At the HSE03 level, FeCo5Al6 (space group Cmmm) shows an electronic density of states near the Fermi level (within about 0.4 eV) of 0.156 states/eV per atom.